CdSnPSb (11-20) surface (No. 160), t_film = 8.7 Å
functional: DFT (PBE)
electron affinity: 4.35 eV

HfWO4 (P4/mmm), (101) surface, 8.6 Å film
functional: DFT (PBE)
D(E) averaged from about 0.2 eV below to about 0.2 eV above EF: 0.524 states/eV per atom

Bi3SbSeTe5 (010) surface (No. 8), t_film = 6.5 Å
functional: DFT-LDA
remark: doubtful: the cells may differ in a second way, such as a distortion that only some of them made, so their differences needn't come from the stated change
electron affinity: 4.58 eV

InAlO3 (No. 194)
functional: DFT (PBEsol)
cell length a: 3.256 Å
length of lattice vector c: 11.91 Å

ordered In0.4Ga0.2Al0.4Sb (100) surface (No. 44), t_film = 9.1 Å
functional: PET-MAD-S 1.6+D3(BJ) (machine-learned potential)
surface energy: 0.66 J/m2

TaVO5 (100) surface (No. 31), t_film = 9.4 Å
functional: DFT (PBE)
average nearest-neighbor distance ⟨dNN⟩: 1.761 Å
film thickness (nucleus to nucleus): 8.407 Å
min. internuclear distance: 1.594 Å

Ru2PAs (Pmc21), (010) surface, 19.4 Å film
functional: PET-OMat-S (machine-learned potential)
surface energy: 1.85 J/m2

orthorhombic GeS (Pnma), sheet, 4 layers
functional: rev-vdW-DF2
remark: doubtful
cleavage energy Ecl: 0.47 J/m2